{"compound": "stannite Ag₂ZnSiS₄", "method": "r2SCAN", "shallow-donor binding energy in the hydrogenic effective-mass approximation [meV]": 45.7, "orbit radius of a donor electron in the hydrogenic model [Å]": 18.3, "total (electronic + ionic) dielectric constant ε0 for screening of a point charge": 8.6}